Computed values

Compound  Symmetry  System  Theory  Remark  Result
ZrSiO4  I4_1/amd  yttrium at the silicon position  r2SCAN with HSE06 band edges + a polaron self-interaction correction  such peaks were too low in GaN; this method missed its lab check on levels  free-to-bound emission peak (radiative electron capture, initial q = 0) 2.99 eV
Au2ScAl  Fm-3m  r2SCAN structure  LAK + Boltzmann transport with a constant mean free path  not checked against measurements  three-axis-averaged transverse orbital Δρ/ρ(0) at Bℓ = 100 T nm (ℓ the mean free path) 1.3 %; three-axis-averaged transverse orbital Δρ/ρ(0) at Bℓ = 1000 T nm (ℓ the mean free path) 40 %; orbital Δρ/ρ (B ∥ I, three-axis average, Bℓ = 100 T nm) 0.89 %; orbital Δρ/ρ (B ∥ I, three-axis average, Bℓ = 1000 T nm) 11 %